Simulation summary

Compound	Symmetry	Case	Theory	Calculated band gap [eV]	observed
Co3MnV2	#164	-	r²SCAN+rVV10	0.00	-
FeWSi	#62	no spin	r2SCAN	0.00	-
Mn8CoNi6O23F	#1	-	HSE06	2.54	-
AlZr4Sb5	#4	-	r²SCAN+rVV10	0.00	-
bismuth selenide	#11	-	HSE06	1.35	Bi2Se3 (tetradymite, R-3m): band gap 0.27 eV (298 K)
Mg5P2Te2	#164	-	r²SCAN+rVV10	1.44	-
ZnHgAs4	#1	-	HSE06	0.47	-
Hg2GeBi4	P21/m	-	r²SCAN+rVV10	0.00	-